Relaxed structures from a DFT study of Pd on Cd's site in Mg3CdTe4 (P-43m)

They can include metastable forms and reference structures, such as a clean host or a free molecule. Learned potentials proposed many of the starting structures, and made any amorphous part.

A periodic cell (Cd11Mg36PdTe48, charge +2), relaxed in r2SCAN+rVV10:
96
Lattice="6.4584 12.9167 6.4584 6.4584 6.4584 -12.9167 -6.4584 12.9167 -6.4584" pbc="T T T"
Mg 0.056 16.173 -16.219
Mg 3.255 12.883 -16.099
Te 1.615 17.753 -14.571
Te 4.771 20.974 -14.595
Te 4.826 27.425 -14.521
Cd -0.071 12.998 -12.904
Cd 6.462 12.989 -12.894
Mg -3.223 16.152 -12.891
Mg 3.223 16.164 -12.923
Cd 0 19.381 -12.908
Cd 6.447 19.383 -12.911
Mg 3.198 22.571 -12.944
Cd 6.453 25.768 -12.893
Mg 3.076 9.842 -12.815
Te 4.809 11.352 -11.275
Te 1.62 14.579 -11.283
Te -1.631 17.747 -11.266
Te 4.804 17.76 -11.279
Te 1.618 21.009 -11.272
Te 4.787 24.157 -11.29
Te 8.103 27.396 -11.258
Te 8.111 14.587 -11.247
Te 8.098 21.008 -11.235
Mg 3.249 6.532 -9.759
Mg 6.386 9.648 -9.784
Mg 9.666 12.899 -9.69
Mg 3.205 12.966 -9.657
Mg 0.021 16.185 -9.669
Mg 6.432 16.164 -9.693
Mg 3.208 19.383 -9.672
Mg 0.016 22.617 -9.664
Mg 6.42 22.589 -9.671
Mg 3.233 25.821 -9.69
Mg -0.036 9.718 -9.636
Mg -3.238 12.945 -9.59
Mg 9.673 19.386 -9.606
Te 8.059 11.21 -8.167
Te 4.806 27.537 -8.157
Te 4.833 8.083 -8.11
Te 1.651 11.284 -8.085
Te -1.585 14.543 -8.058
Te 4.83 14.569 -8.075
Te 8.05 17.768 -8.056
Te 4.769 21.033 -8.067
Te 1.634 24.224 -8.059
Te 8.001 24.25 -8.085
Te 1.628 17.767 -8.036
Te 11.236 21.058 -7.824
Mg 3.253 9.697 -6.457
Cd 6.473 12.9 -6.494
Mg -3.216 16.147 -6.522
Mg 9.675 16.147 -6.525
Cd 0.08 6.397 -6.433
Cd 0.067 12.918 -6.418
Mg 3.229 16.152 -6.431
Cd -0.009 19.4 -6.406
Cd 6.382 19.397 -6.439
Mg 3.195 22.62 -6.413
Mg -3.074 9.535 -6.322
Te -4.981 14.36 -5.053
Te 11.445 17.902 -5.035
Te 1.669 8.086 -4.816
Te -1.554 11.261 -4.795
Te 4.854 11.289 -4.82
Te 1.67 14.549 -4.782
Te 8.123 14.557 -4.844
Te -1.665 17.696 -4.804
Te 4.812 17.737 -4.792
Te 8.027 21.037 -4.807
Te 4.772 24.235 -4.771
Te 1.619 21.037 -4.725
Mg -3.246 12.846 -3.299
Mg 3.265 6.48 -3.207
Mg 0.075 9.682 -3.176
Mg 3.268 12.916 -3.2
Mg -0.005 16.11 -3.214
Mg 6.467 16.142 -3.232
Mg 3.209 19.337 -3.188
Mg 0.026 3.211 -3.132
Mg -0.006 22.628 -3.111
Te 8.171 17.731 -1.697
Te 1.63 4.863 -1.595
Te -1.632 8.117 -1.636
Te 4.834 8.119 -1.585
Te 1.679 11.301 -1.58
Te 4.856 14.56 -1.604
Te 1.629 17.689 -1.602
Te 4.867 20.931 -1.614
Te 1.698 24.169 -1.322
Cd 6.469 12.932 0.042
Mg 3.244 16.121 0.04
Mg 3.273 9.728 0.068
Te 4.863 11.329 1.749
Te 8.097 14.55 1.708
Te 4.865 17.691 1.689
Pd 6.444 12.913 6.214

A periodic cell (Cd11Mg36PdTe48, charge -2), relaxed in r2SCAN+rVV10:
96
Lattice="6.4584 12.9167 6.4584 6.4584 6.4584 -12.9167 -6.4584 12.9167 -6.4584" pbc="T T T"
Te 1.526 20.93 -17.818
Mg 3.139 19.435 -16.22
Mg 3.233 25.832 -16.128
Te 4.814 14.551 -14.552
Te 1.633 17.737 -14.561
Te 4.8 20.998 -14.566
Te 4.813 27.484 -14.552
Cd 6.451 12.892 -12.919
Mg 3.215 16.154 -12.923
Cd -0.011 19.374 -12.95
Cd 6.453 19.403 -12.916
Mg 3.223 22.606 -12.93
Te 4.815 11.266 -11.284
Te 8.087 14.546 -11.28
Te 1.631 14.555 -11.276
Te -1.641 17.746 -11.288
Te 4.825 17.736 -11.277
Te 1.627 21.008 -11.283
Te 8.105 20.996 -11.267
Te 4.827 24.194 -11.288
Mg 6.406 29.123 -9.754
Mg 6.502 9.627 -9.748
Mg 3.231 12.901 -9.701
Mg -0.027 16.132 -9.68
Mg 6.476 16.157 -9.668
Mg 3.228 19.376 -9.684
Mg 6.472 22.605 -9.685
Mg 3.239 25.844 -9.687
Te 4.809 8.103 -8.101
Te 1.62 11.288 -8.091
Te 8.072 11.28 -8.094
Te -1.667 14.556 -8.094
Te 4.814 14.553 -8.094
Te 1.624 17.739 -8.096
Te 8.113 17.736 -8.082
Te 4.823 21.011 -8.087
Te 1.635 24.206 -8.089
Te 8.107 24.191 -8.09
Te 4.837 27.474 -8.1
Mg 3.222 9.681 -6.466
Cd -0.048 12.915 -6.463
Mg 3.224 16.149 -6.453
Cd 6.496 19.383 -6.453
Mg 9.765 22.527 -6.534
Cd 6.457 25.821 -6.471
Cd 6.474 12.93 -6.448
Mg -3.315 16.07 -6.388
Mg 9.769 16.22 -6.382
Cd -0.013 19.373 -6.438
Mg 3.228 22.608 -6.439
Te 11.369 17.826 -4.89
Te 1.625 8.098 -4.817
Te -1.671 11.283 -4.83
Te 4.816 11.285 -4.822
Te 1.621 14.548 -4.827
Te 8.101 14.564 -4.82
Te -1.655 17.731 -4.829
Te 4.823 17.749 -4.825
Te 1.62 21.014 -4.817
Te 8.118 21.018 -4.823
Te 4.823 24.207 -4.818
Mg 9.751 19.318 -3.293
Mg 3.205 6.442 -3.22
Mg -0.033 9.701 -3.247
Mg 6.456 9.691 -3.224
Mg 3.221 12.92 -3.224
Mg -0.023 16.146 -3.226
Mg 6.47 16.157 -3.223
Mg 3.221 19.386 -3.222
Mg 6.458 22.592 -3.247
Mg 0.047 22.668 -3.163
Mg 3.16 25.772 -3.172
Te 1.63 4.805 -1.632
Te 4.813 8.093 -1.64
Te 1.622 11.277 -1.637
Te 4.823 14.554 -1.634
Te 1.627 17.734 -1.63
Te 8.098 17.755 -1.637
Te 4.812 21.024 -1.635
Te 1.542 24.285 -1.569
Mg 3.147 22.678 -0.078
Mg 3.228 9.696 0.011
Cd 6.46 12.925 0.035
Mg 3.229 16.147 0.019
Mg 9.68 16.137 -0.012
Cd 0 19.411 0
Cd 6.442 19.378 -0.013
Te 4.819 11.278 1.64
Te 8.104 14.56 1.643
Te 4.836 17.737 1.638
Te 1.642 21.027 1.632
Mg 3.219 19.371 3.21
Mg 3.301 12.967 3.3
Mg 6.402 16.078 3.288
Te 4.918 14.461 4.898
Pd 6.456 12.91 6.457

A periodic cell (Cd11Mg36PdTe48, charge -1, net moment 1 μB), relaxed in r2SCAN+rVV10:
96
Lattice="6.4584 12.9167 6.4584 6.4584 6.4584 -12.9167 -6.4584 12.9167 -6.4584" pbc="T T T"
Te 1.62 17.754 -14.623
Mg 3.202 16.173 -12.964
Cd -0.01 19.374 -12.97
Mg 3.206 9.709 -12.909
Mg 3.22 22.592 -12.949
Cd 6.455 25.825 -12.916
Te 4.818 11.307 -11.281
Te 1.634 14.572 -11.3
Te 4.801 17.75 -11.307
Te -1.633 17.754 -11.297
Te 1.617 21.006 -11.301
Te 8.106 20.99 -11.252
Te 4.813 24.174 -11.292
Te 8.098 27.44 -11.266
Mg 6.504 9.628 -9.806
Mg 6.405 29.121 -9.799
Mg 3.223 12.934 -9.699
Mg 0 16.159 -9.699
Mg 6.442 16.16 -9.707
Mg 3.219 19.384 -9.695
Mg 0.009 22.614 -9.685
Mg 6.46 22.598 -9.681
Mg 3.235 25.836 -9.692
Mg 9.691 25.809 -9.678
Mg -3.297 12.873 -9.566
Mg 9.74 19.423 -9.574
Te 4.827 8.088 -8.166
Te 1.639 11.286 -8.104
Te 8.073 11.256 -8.131
Te -1.616 14.565 -8.103
Te 4.818 14.563 -8.099
Te 8.064 17.734 -8.098
Te 1.63 17.753 -8.087
Te 4.799 21.021 -8.082
Te 1.634 24.215 -8.076
Te 8.054 24.221 -8.075
Te 4.816 27.503 -8.122
Te 11.291 20.987 -7.921
Mg 3.248 9.664 -6.499
Cd 0.003 12.918 -6.461
Cd 6.46 12.894 -6.487
Mg 9.671 16.128 -6.472
Mg -3.216 16.161 -6.462
Mg 3.229 16.152 -6.454
Cd 6.451 19.383 -6.453
Cd 6.412 25.864 -6.461
Mg -3.211 9.661 -6.438
Cd 0.021 19.411 -6.434
Mg 3.223 22.623 -6.424
Te -4.841 14.531 -4.993
Te 11.315 17.766 -5.017
Te 1.649 8.098 -4.834
Te -1.612 11.275 -4.816
Te 4.819 11.268 -4.838
Te 1.648 14.546 -4.816
Te 8.075 14.524 -4.836
Te 4.816 17.743 -4.81
Te -1.606 17.753 -4.834
Te 1.632 21.041 -4.777
Te 8.07 21.026 -4.807
Te 4.797 24.236 -4.789
Mg -3.289 12.967 -3.344
Mg 9.749 19.325 -3.347
Mg 3.238 6.47 -3.23
Mg 0.025 9.696 -3.224
Mg 3.252 12.916 -3.222
Mg -0.009 16.134 -3.229
Mg 6.476 16.145 -3.227
Mg -3.229 19.357 -3.241
Mg 3.22 19.375 -3.206
Mg 6.431 22.608 -3.216
Mg -0.047 3.16 -3.112
Mg 0.049 22.665 -3.111
Te -1.653 14.529 -1.662
Te 8.132 17.741 -1.659
Te 1.645 4.843 -1.644
Te -1.635 8.105 -1.648
Te 4.829 8.113 -1.624
Te 1.66 11.287 -1.616
Te 4.844 14.551 -1.616
Te 1.636 17.712 -1.619
Te -1.645 20.986 -1.646
Te 4.843 20.976 -1.61
Te 1.61 24.216 -1.443
Cd 0.004 6.47 -0.005
Mg 3.263 9.719 0.043
Cd 0.002 12.942 -0.004
Mg 3.24 16.133 0.035
Mg 9.672 16.131 0.012
Cd 6.487 19.33 0.005
Cd 6.471 12.927 0.057
Te 1.643 8.105 1.639
Te 4.843 11.299 1.705
Te 8.099 14.556 1.696
Te 4.856 17.71 1.667
Pd 6.459 12.923 6.447

A periodic cell (Cd11Mg36PdTe48, charge +1, net moment 3 μB), relaxed in r2SCAN+rVV10:
96
Lattice="6.4584 12.9167 6.4584 6.4584 6.4584 -12.9167 -6.4584 12.9167 -6.4584" pbc="T T T"
Pd 0 19.362 -19.361
Mg 0.037 16.154 -16.158
Te 1.629 17.745 -14.546
Te 4.819 27.451 -14.543
Mg 3.233 9.683 -12.876
Cd -0.005 12.924 -12.914
Mg 3.237 16.148 -12.91
Mg -3.216 16.159 -12.923
Cd 0.008 19.383 -12.899
Mg 3.225 22.593 -12.918
Cd 6.457 25.812 -12.914
Te 4.832 11.293 -11.287
Te 1.636 14.555 -11.278
Te 8.101 14.56 -11.271
Te -1.629 17.744 -11.28
Te 4.821 17.749 -11.275
Te 1.637 21.014 -11.274
Te 8.115 21.01 -11.253
Te 4.825 24.184 -11.288
Mg 3.232 6.506 -9.694
Mg -0.012 9.702 -9.672
Mg 6.424 9.679 -9.696
Mg 3.228 12.923 -9.678
Mg 9.678 12.907 -9.692
Mg -3.237 12.962 -9.671
Mg 6.449 16.143 -9.69
Mg 0.014 16.165 -9.684
Mg 9.691 19.339 -9.671
Mg 3.228 19.383 -9.679
Mg 0.009 22.612 -9.684
Mg 6.451 22.594 -9.681
Mg 3.238 25.825 -9.698
Te 4.829 8.092 -8.083
Te 1.641 11.28 -8.089
Te 8.092 11.252 -8.117
Te -1.617 14.553 -8.085
Te 4.822 14.557 -8.086
Te 8.076 17.746 -8.079
Te 1.637 17.756 -8.072
Te 4.807 21.023 -8.078
Te 1.641 24.211 -8.093
Te 8.106 24.173 -8.084
Te 4.826 27.487 -8.124
Te 11.376 20.913 -7.988
Cd 0.004 6.458 -6.455
Cd 6.469 12.917 -6.468
Mg -3.226 16.141 -6.489
Mg 9.685 16.148 -6.492
Cd 6.428 19.381 -6.455
Mg -3.237 9.694 -6.419
Mg 3.235 9.7 -6.446
Cd 0.028 12.924 -6.449
Mg 3.231 16.153 -6.446
Cd -0.006 19.384 -6.44
Mg 3.211 22.612 -6.447
Te -4.913 14.464 -4.916
Te 11.354 17.826 -4.905
Te 1.641 8.092 -4.821
Te -1.62 11.285 -4.828
Te 4.839 11.293 -4.82
Te 1.646 14.555 -4.814
Te 8.117 14.568 -4.825
Te -1.655 17.716 -4.816
Te 4.816 17.753 -4.811
Te 1.623 21.034 -4.779
Te 8.071 21.014 -4.823
Te 4.793 24.21 -4.799
Mg 0.044 3.214 -3.211
Mg -3.219 6.447 -3.221
Mg 3.244 6.465 -3.227
Mg 0.013 9.687 -3.219
Mg -3.231 12.881 -3.237
Mg 3.24 12.922 -3.223
Mg 0.001 16.136 -3.228
Mg 6.456 16.152 -3.237
Mg 3.213 19.368 -3.213
Mg -0.045 22.615 -3.208
Te -1.655 14.549 -1.656
Te 8.112 17.747 -1.662
Te 1.636 4.832 -1.624
Te -1.637 8.098 -1.639
Te 4.832 8.101 -1.63
Te 1.643 11.289 -1.63
Te 4.834 14.561 -1.636
Te 1.629 17.723 -1.623
Te 4.795 21.024 -1.626
Te 1.547 24.291 -1.546
Cd 0.007 6.482 0.003
Mg 3.23 9.688 0.001
Cd 0.002 12.921 0.003
Cd 6.46 12.921 -0.014
Mg 3.236 16.136 0.006
Te 4.831 11.293 1.633
Te 8.096 14.553 1.62
Te 1.634 20.992 1.633
Te 4.839 17.708 1.661

A periodic cell (Cd5Mg18PdTe24, charge +2), relaxed in HSE06:
48
Lattice="6.4584 -6.4584 6.4584 6.4584 -6.4584 -6.4584 6.4584 12.9167 0" pbc="T T T"
Te 7.884 -5.059 -5.107
Te 11.483 5.064 -5.105
Te 11.259 -1.679 -4.849
Te 8.114 1.679 -4.847
Mg 9.679 -6.546 -3.323
Mg 6.386 -3.251 -3.336
Mg 9.688 0.001 -3.264
Mg 12.988 3.25 -3.337
Mg 9.693 6.548 -3.321
Te 4.883 -4.876 -1.687
Te 11.186 -4.844 -1.714
Te 8.098 -1.725 -1.737
Te 11.282 1.722 -1.737
Te 8.188 4.838 -1.716
Te 14.498 4.868 -1.688
Te 14.475 -1.623 -1.613
Te 4.902 1.616 -1.605
Te 1.728 -1.681 -1.319
Te 17.648 1.674 -1.299
Mg 16.122 -3.231 -0.103
Mg 3.254 3.231 -0.105
Cd 12.868 -6.375 -0.023
Mg 9.654 -3.261 0.008
Cd 6.538 -0.081 -0.017
Cd 12.838 0.067 -0.022
Mg 9.719 3.254 0.006
Cd 6.515 6.372 -0.02
Cd 12.918 6.451 0.047
Mg 9.508 -9.503 0.128
Mg 9.868 9.501 0.114
Te 11.26 -1.628 1.603
Te 8.112 1.626 1.603
Te 11.232 -8.005 1.666
Te 8.067 -4.849 1.709
Te 4.908 -1.713 1.674
Te 14.459 1.706 1.673
Te 11.301 4.846 1.709
Te 8.145 8.01 1.663
Mg 12.922 -3.194 3.205
Mg 9.686 0 3.216
Mg 6.447 3.191 3.203
Mg 9.683 -6.405 3.336
Mg 9.694 6.41 3.338
Mg 6.493 -3.271 3.357
Mg 12.874 3.264 3.353
Te 8.069 -1.593 4.865
Te 11.305 1.588 4.87
Pd 12.919 6.452 6.108

A periodic cell (Cd5Mg18PdTe24, charge +1, net moment 3 μB), relaxed in HSE06:
48
Lattice="6.4584 -6.4584 6.4584 6.4584 -6.4584 -6.4584 6.4584 12.9167 0" pbc="T T T"
Pd 6.452 -6.452 -6.45
Te 8.001 -4.916 -4.913
Te 11.369 4.918 -4.913
Te 11.271 -1.658 -4.837
Te 8.101 1.658 -4.836
Mg 9.687 0.001 -3.256
Mg 9.687 -6.507 -3.24
Mg 6.414 -3.23 -3.241
Mg 12.955 3.23 -3.241
Mg 9.686 6.51 -3.241
Te 11.246 -4.829 -1.664
Te 8.099 -1.664 -1.677
Te 11.276 1.662 -1.674
Te 8.128 4.827 -1.668
Te 4.81 -4.807 -1.621
Te 14.519 -1.623 -1.623
Te 4.855 1.622 -1.621
Te 14.561 4.809 -1.626
Te 1.54 -1.54 -1.528
Te 17.822 1.548 -1.534
Mg 9.685 -9.685 0.046
Cd 6.457 -6.459 0.002
Cd 12.892 -6.424 -0.001
Mg 9.689 -3.224 -0.005
Mg 16.139 -3.224 -0.042
Cd 6.494 -0.033 -0.006
Cd 12.882 0.029 -0.004
Mg 3.234 3.224 -0.043
Mg 9.683 3.223 -0.006
Cd 6.484 6.421 -0.004
Mg 9.683 9.688 0.044
Te 8.09 -4.825 1.626
Te 11.274 -1.623 1.631
Te 8.096 1.624 1.63
Te 11.28 4.827 1.625
Te 11.256 -8.062 1.656
Te 4.85 -1.664 1.653
Te 14.519 1.667 1.655
Te 8.113 8.066 1.653
Mg 12.916 -3.216 3.22
Mg 9.685 0.001 3.235
Mg 6.454 3.216 3.22
Mg 9.676 -6.407 3.254
Mg 6.506 -3.241 3.252
Mg 12.862 3.243 3.254
Mg 9.693 6.41 3.251
Te 8.078 -1.616 4.849
Te 11.294 1.615 4.85

A periodic cell (Cd5Mg18PdTe24, net moment 2 μB), relaxed in HSE06:
48
Lattice="6.4584 -6.4584 6.4584 6.4584 -6.4584 -6.4584 6.4584 12.9167 0" pbc="T T T"
Te 7.958 -4.976 -4.978
Te 11.407 4.985 -4.979
Te 11.263 -1.661 -4.836
Te 8.106 1.661 -4.836
Mg 9.646 -6.483 -3.301
Mg 6.446 -3.284 -3.308
Mg 12.921 3.288 -3.311
Mg 9.722 6.487 -3.298
Mg 9.686 0.002 -3.24
Te 11.228 -4.841 -1.672
Te 8.093 -1.69 -1.687
Te 11.28 1.692 -1.686
Te 8.142 4.839 -1.671
Te 4.852 -4.848 -1.646
Te 14.515 -1.634 -1.619
Te 4.858 1.634 -1.614
Te 14.521 4.847 -1.65
Te 1.69 -1.666 -1.483
Te 17.685 1.662 -1.473
Cd 6.459 -6.46 0.029
Cd 12.894 -6.432 -0.009
Mg 9.663 -3.255 0.015
Mg 16.173 -3.18 0.001
Cd 6.486 -0.05 -0.012
Cd 12.888 0.046 -0.014
Mg 3.197 3.181 0
Mg 9.708 3.254 0.016
Cd 6.48 6.429 -0.006
Mg 3.304 -3.3 0.05
Mg 16.068 3.303 0.053
Te 11.271 -1.627 1.619
Te 8.097 1.63 1.621
Te 11.265 -8.055 1.658
Te 8.084 -4.843 1.695
Te 4.871 -1.672 1.67
Te 14.498 1.672 1.668
Te 11.286 4.845 1.693
Te 8.105 8.06 1.656
Mg 12.922 -3.213 3.225
Mg 9.686 0.003 3.235
Mg 6.446 3.214 3.226
Mg 9.676 -6.47 3.313
Mg 6.446 -3.275 3.328
Mg 12.923 3.273 3.326
Mg 9.696 6.475 3.312
Te 8.094 -1.625 4.849
Te 11.279 1.626 4.853
Pd 6.46 -6.462 6.23

A periodic cell (Cd5Mg18PdTe24, charge -1, net moment 1 μB), relaxed in HSE06:
48
Lattice="6.4584 -6.4584 6.4584 6.4584 -6.4584 -6.4584 6.4584 12.9167 0" pbc="T T T"
Te 8.06 -4.838 -4.997
Te 11.302 4.849 -5.004
Te 11.31 -1.597 -4.824
Te 8.058 1.601 -4.826
Mg 9.62 -6.425 -3.348
Mg 6.487 -3.279 -3.336
Mg 12.882 3.288 -3.346
Mg 9.747 6.434 -3.347
Mg 12.897 -3.237 -3.228
Mg 9.684 0.003 -3.214
Mg 6.467 3.237 -3.227
Te 4.854 -4.853 -1.685
Te 11.233 -4.845 -1.665
Te 8.081 -1.67 -1.653
Te 11.29 1.679 -1.66
Te 8.137 4.846 -1.669
Te 14.521 4.85 -1.691
Te 14.532 -1.649 -1.63
Te 4.84 1.646 -1.622
Te 8.079 11.291 -1.457
Te 17.753 1.615 -1.442
Cd 12.856 -6.484 -0.006
Mg 3.28 -3.269 -0.015
Mg 9.657 -3.262 0.018
Mg 16.123 -3.262 0.007
Cd 6.449 -0.037 0.002
Cd 12.922 0.036 -0.012
Mg 3.247 3.263 0.011
Mg 9.711 3.265 0.014
Mg 16.093 3.271 -0.012
Cd 6.52 6.483 -0.001
Cd 12.918 6.455 0.001
Te 11.281 -1.637 1.613
Te 8.091 1.642 1.616
Te 11.223 -8.072 1.67
Te 8.074 -4.845 1.692
Te 4.851 -1.674 1.667
Te 14.517 1.673 1.659
Te 11.295 4.845 1.69
Te 8.152 8.077 1.673
Mg 9.687 0.002 3.212
Mg 9.629 -6.497 3.348
Mg 6.414 -3.294 3.343
Mg 12.956 3.287 3.336
Mg 9.746 6.495 3.348
Te 8.092 -1.614 4.821
Te 11.282 1.613 4.826
Pd 6.461 -6.462 6.446

A periodic cell (Cd5Mg18PdTe24, charge -2), relaxed in HSE06:
48
Lattice="6.4584 -6.4584 6.4584 6.4584 -6.4584 -6.4584 6.4584 12.9167 0" pbc="T T T"
Pd 6.466 -6.468 -6.445
Te 8.003 -4.894 -4.884
Te 11.364 4.896 -4.885
Te 11.277 -1.631 -4.838
Te 8.092 1.632 -4.836
Mg 9.606 -6.408 -3.285
Mg 6.499 -3.286 -3.278
Mg 12.875 3.294 -3.28
Mg 9.763 6.411 -3.284
Mg 12.91 -3.217 -3.219
Mg 9.689 0.003 -3.225
Mg 6.457 3.217 -3.218
Te 8.103 -8.104 -1.624
Te 4.814 -4.813 -1.625
Te 11.282 -4.837 -1.635
Te 8.081 -1.625 -1.628
Te 14.574 -1.639 -1.644
Te 4.794 1.638 -1.643
Te 11.296 1.631 -1.628
Te 8.089 4.837 -1.637
Mg 9.755 -9.755 -0.066
Mg 9.619 9.753 -0.067
Cd 6.458 -6.458 -0.02
Cd 12.909 -6.496 0.004
Mg 9.674 -3.244 0
Cd 6.414 -0.002 -0.002
Cd 12.96 0.003 -0.001
Mg 9.698 3.246 -0.001
Cd 6.464 6.496 0.004
Mg 16.216 -3.162 0.067
Mg 3.151 3.162 0.066
Te 11.272 -8.101 1.641
Te 8.085 -4.821 1.643
Te 4.801 -1.628 1.637
Te 11.286 -1.633 1.628
Te 8.085 1.636 1.627
Te 14.567 1.631 1.638
Te 11.281 4.828 1.643
Te 8.098 8.104 1.642
Mg 9.684 0 3.242
Mg 9.615 -6.537 3.273
Mg 6.37 -3.282 3.269
Mg 12.99 3.282 3.265
Mg 9.753 6.542 3.279
Te 8.091 -1.653 4.811
Te 11.277 1.652 4.813
Te 4.918 -4.909 4.904
Te 14.459 4.899 4.894

A periodic cell (Cd5Mg18PdTe24, charge +4), relaxed in HSE06:
48
Lattice="6.4584 -6.4584 6.4584 6.4584 -6.4584 -6.4584 6.4584 12.9167 0" pbc="T T T"
Pd 6.444 -6.444 -6.339
Te 8.124 -4.963 -5.088
Te 11.251 4.963 -5.084
Te 11.291 -1.641 -4.838
Te 8.086 1.631 -4.833
Mg 6.404 -3.22 -3.275
Mg 9.693 -0.001 -3.267
Mg 12.968 3.217 -3.275
Mg 9.774 -6.563 -3.214
Mg 9.606 6.57 -3.215
Te 4.83 -4.811 -1.664
Te 11.237 -4.819 -1.666
Te 8.122 -1.7 -1.728
Te 11.269 1.688 -1.723
Te 8.146 4.811 -1.673
Te 14.551 4.807 -1.674
Te 14.452 -1.597 -1.61
Te 4.929 1.59 -1.609
Te 1.535 -1.379 -1.392
Te 17.808 1.396 -1.411
Mg 15.999 -3.338 -0.158
Mg 3.378 3.334 -0.169
Cd 12.86 -6.414 -0.009
Mg 9.684 -3.215 -0.017
Cd 6.562 -0.09 -0.01
Cd 12.824 0.076 -0.003
Mg 9.698 3.205 -0.023
Cd 6.522 6.402 -0.015
Cd 12.92 6.451 -0.037
Mg 3.323 -3.273 0.097
Mg 16.051 3.274 0.104
Te 11.244 -8.068 1.648
Te 8.074 -4.842 1.617
Te 11.26 -1.633 1.629
Te 8.12 1.628 1.627
Te 11.296 4.84 1.616
Te 8.123 8.073 1.636
Te 4.916 -1.696 1.681
Te 14.451 1.7 1.689
Mg 9.738 -6.328 3.209
Mg 12.932 -3.201 3.189
Mg 9.684 -0.008 3.227
Mg 6.445 3.193 3.188
Mg 9.629 6.33 3.199
Mg 6.567 -3.272 3.285
Mg 12.793 3.266 3.293
Te 8.06 -1.603 4.861
Te 11.305 1.59 4.866

A periodic cell (Cd5Mg18PdTe24, charge +3, net moment 1 μB), relaxed in HSE06:
48
Lattice="6.4584 -6.4584 6.4584 6.4584 -6.4584 -6.4584 6.4584 12.9167 0" pbc="T T T"
Te 7.965 -5.019 -5.062
Te 11.4 5.027 -5.063
Te 11.262 -1.669 -4.847
Te 8.111 1.665 -4.844
Mg 6.383 -3.218 -3.276
Mg 9.689 0 -3.267
Mg 12.988 3.215 -3.279
Mg 9.741 -6.561 -3.249
Mg 9.634 6.563 -3.247
Te 4.849 -4.843 -1.67
Te 11.215 -4.827 -1.692
Te 8.112 -1.707 -1.725
Te 11.271 1.701 -1.724
Te 8.161 4.819 -1.695
Te 14.529 4.836 -1.676
Te 14.46 -1.611 -1.619
Te 4.917 1.604 -1.612
Te 1.643 -1.558 -1.378
Te 17.723 1.559 -1.37
Mg 16.063 -3.28 -0.146
Mg 3.312 3.277 -0.148
Cd 12.877 -6.378 -0.019
Mg 9.673 -3.24 -0.001
Cd 6.558 -0.069 -0.01
Cd 12.821 0.057 -0.011
Mg 9.704 3.233 -0.004
Cd 6.506 6.371 -0.019
Cd 12.919 6.453 0.011
Mg 3.365 -3.356 0.12
Mg 16.009 3.355 0.129
Te 11.263 -1.633 1.616
Te 8.113 1.631 1.616
Te 8.123 8.035 1.646
Te 11.251 -8.031 1.65
Te 8.078 -4.846 1.656
Te 4.908 -1.699 1.669
Te 14.461 1.694 1.669
Te 11.294 4.844 1.656
Mg 12.925 -3.201 3.195
Mg 9.686 -0.003 3.211
Mg 6.444 3.197 3.193
Mg 9.722 -6.355 3.261
Mg 6.548 -3.257 3.298
Mg 12.82 3.249 3.297
Mg 9.654 6.357 3.26
Te 8.066 -1.593 4.861
Te 11.308 1.586 4.866
Pd 6.456 -6.458 6.334

A periodic cell (Cd5Mg18PdTe24), relaxed in HSE06:
48
Lattice="6.4584 -6.4584 6.4584 6.4584 -6.4584 -6.4584 6.4584 12.9167 0" pbc="T T T"
Te 8.081 -4.835 -5.165
Te 11.282 4.844 -5.166
Te 11.332 -1.581 -4.819
Te 8.033 1.585 -4.821
Mg 9.62 -6.457 -3.42
Mg 6.484 -3.291 -3.409
Mg 12.882 3.297 -3.411
Mg 9.745 6.461 -3.416
Mg 9.682 0.003 -3.215
Te 4.886 -4.878 -1.737
Te 11.188 -4.864 -1.705
Te 8.09 -1.723 -1.694
Te 11.281 1.724 -1.695
Te 8.18 4.865 -1.702
Te 14.488 4.875 -1.74
Te 14.473 -1.646 -1.609
Te 4.902 1.643 -1.602
Te 1.673 -1.671 -1.29
Te 17.702 1.667 -1.277
Mg 16.043 -3.33 -0.054
Mg 3.329 3.331 -0.054
Cd 6.461 -6.46 0.014
Cd 12.811 -6.464 -0.013
Mg 9.648 -3.289 0.024
Cd 6.505 -0.081 -0.003
Cd 12.868 0.073 -0.013
Mg 9.723 3.291 0.023
Cd 6.562 6.464 -0.004
Mg 3.39 -3.373 0.062
Mg 15.979 3.373 0.069
Te 11.269 -1.644 1.6
Te 8.104 1.646 1.601
Te 11.189 -8.038 1.705
Te 8.067 -4.868 1.737
Te 4.911 -1.717 1.696
Te 14.454 1.713 1.691
Te 11.305 4.87 1.735
Te 8.183 8.044 1.709
Mg 12.937 -3.201 3.223
Mg 9.689 0.003 3.191
Mg 6.43 3.201 3.218
Mg 9.636 -6.463 3.431
Mg 6.457 -3.308 3.423
Mg 12.915 3.307 3.418
Mg 9.739 6.465 3.431
Te 8.092 -1.574 4.841
Te 11.284 1.577 4.846
Pd 6.458 -6.46 6.359

A periodic cell (Cd5Mg18PdTe24, charge +2, net moment 2 μB), relaxed in HSE06:
48
Lattice="6.4584 -6.4584 6.4584 6.4584 -6.4584 -6.4584 6.4584 12.9167 0" pbc="T T T"
Pd 6.453 -6.453 -6.431
Te 8.041 -4.882 -5.067
Te 11.322 4.892 -5.07
Te 11.298 -1.629 -4.828
Te 8.073 1.631 -4.828
Mg 9.7 -6.524 -3.296
Mg 6.418 -3.225 -3.293
Mg 12.949 3.228 -3.296
Mg 9.671 6.53 -3.296
Mg 9.686 0.002 -3.246
Te 4.848 -4.841 -1.682
Te 11.213 -4.842 -1.692
Te 8.114 -1.708 -1.697
Te 11.263 1.707 -1.696
Te 8.161 4.84 -1.694
Te 14.524 4.841 -1.688
Te 14.469 -1.613 -1.611
Te 4.906 1.611 -1.605
Te 1.57 -1.567 -1.37
Te 17.791 1.573 -1.369
Mg 16.035 -3.314 -0.117
Mg 3.338 3.314 -0.115
Cd 12.854 -6.422 -0.009
Mg 9.679 -3.258 0.013
Cd 6.541 -0.068 -0.003
Cd 12.835 0.061 -0.006
Mg 9.694 3.256 0.011
Cd 6.523 6.417 -0.01
Cd 12.917 6.456 0.013
Mg 3.334 -3.327 0.087
Mg 16.035 3.331 0.094
Te 11.268 -1.634 1.618
Te 8.105 1.635 1.618
Te 11.221 -8.04 1.679
Te 8.08 -4.856 1.672
Te 4.898 -1.704 1.673
Te 14.469 1.704 1.672
Te 11.29 4.856 1.671
Te 8.148 8.047 1.676
Mg 12.923 -3.202 3.213
Mg 9.686 0 3.204
Mg 6.446 3.201 3.211
Mg 9.679 -6.389 3.322
Mg 6.537 -3.262 3.316
Mg 12.832 3.259 3.315
Mg 9.692 6.392 3.318
Te 8.079 -1.586 4.855
Te 11.294 1.583 4.858
